Sr2GaSbO6 (I4/m, no. 87)
functional: HSEsol
calculated lowest direct bandgap: 3.55 eV
volumetric mass density: 6.48 g/cc
E_hull (compound itself excluded from the hull): -16 meV atom⁻¹
experiment: density 6.22 g/cm³ (tetragonal)

Na2Ba3Ca5B6N12 (R-3m, no. 166)
functional: HSE
calculated lowest direct bandgap: 3.10 eV
calculated band gap including spin-orbit coupling: 3.10 eV
volumetric mass density: 3.41 g/cc
E_hull (compound itself excluded from the hull): 22 meV atom⁻¹

Pu2C3-type yttrium sesquicarbide, (110) surface plane
functional: the study of adsorption in HSE06 (starting from r2SCAN's structures)
HSE06 adsorption energy of O: -2.85 eV

BaAgAl4Si2 (R-3m, no. 166)
functional: GGA-PBEsol
volumetric mass density: 3.94 g/cc
E_hull (compound itself excluded from the hull): 34 meV atom⁻¹
DOS at the Fermi level: 0.25 per eV per atom

KRh8Ga6Bi2 (P4/mmm, no. 123), (100) surface plane
functional: r²SCAN
γ_surf: 1.2 J/m^2

Mg2IrCu3 (R-3m, no. 166), (10-11) surface plane
functional: r²SCAN
remark: on (10−11), next to Cu
ΔE‡_diss from CH4(g) (r²SCAN): 1.02 eV
activation barrier E_a for CH4(ads) dissociation calculated with the r2SCAN functional: 1.15 eV
r2SCAN saddle-point energy for CH4 dissociation: 1.02 eV

ScZr2As3 (P4/nmm, no. 129)
functional: r²SCAN
volumetric mass density: 6.15 g/cc
E_hull (compound itself excluded from the hull): 34 meV atom⁻¹
atomisation energy per atom: 5.39 eV atom⁻¹
DOS at the Fermi level: 0.44 per eV per atom

CoBe3Zn2 (R-3m, no. 166)
functional: r²SCAN
bulk modulus B_0: 145 GPa

FeAlN2 (Pna21, no. 33)
functional: r²SCAN
mean atomic volume: 11 Å³/atom

Sr5LaAlHf3Ge2O18 (C2, no. 5)
functional: r²SCAN
volumetric mass density: 7.09 g/cc
E_hull (compound itself excluded from the hull): 21 meV atom⁻¹
atomisation energy per atom: 6.40 eV atom⁻¹

La3ZnGaSeS6 (P63)
functional: r2SCAN+rVV10
volumetric mass density: 4.84 g/cc
E_hull (compound itself excluded from the hull): 10 meV atom⁻¹
atomisation energy per atom: 5.12 eV atom⁻¹

Co4Ge3As (R3, no. 146)
functional: r²SCAN
remark: the magnetic order is undecided
maximum on-site magnetic moment: 0.33 μB
net magnetization: 0.08 T
unsigned degree of spin polarisation at E_F: 29 %
E(lowest non-FM order) − E(FM): 3 meV per magnetic atom